Simulation summary

formula, space group, system, method, remark, log10 of the diffusivity in m²/s (100 °C), log10 of the diffusivity in m²/s (400 °C), log10 of the diffusivity in m²/s (800 °C), activation energy of diffusion (Arrhenius slope at 400 °C) [eV], log10 of the diffusion prefactor D0 in m²/s (400 °C)
Ni, #225, "P diffusing interstitially, ferromagnetic", r2SCAN + harmonic transition-state theory on rescaled RPBE geometries and vibrations, "not checked against measurements; this functional tends to overestimate metals' moments; most of the impurity would be trapped at vacancies, so a measured diffusivity would be lower", -20.5, -13.8, -10.7, 1.11, -5.5
RhAl, #221, Br diffusing interstitially, r2SCAN+rVV10 + harmonic transition-state theory on rescaled r2SCAN geometries and vibrations, "not checked against measurements; the small cell strains the interstitial, raising its energy; the small cell strains the saddle, raising its energy; most of the impurity would be trapped at vacancies, so a measured diffusivity would be lower", -16.7, -12.5, -10.5, 0.71, -7.2